DFT results

## Ba<sub>2</sub>AgIn<sub>7</sub> in C222
AM05 results
density of states within about 0.4 eV of the Fermi level: 0.384 states/eV per atom

## CaNi<sub>2</sub>SiAs in I4mm, neutral arsenic-on-nickel antisite (As<sub>Ni</sub>), 25-atom supercell
HSE06 results
density of states within about 0.4 eV of the Fermi level: 0.335 states/eV per atom

## Pb3SeTe2 in Pmmn, (010) surface, 9.5 Å film
r2SCAN results
surface energy: 0.23 J/m²

## BaNiSnGe2 in I4mm, Co substituting for Ni, 1 in 5
HSE06 results
substitution energy: 1.16 eV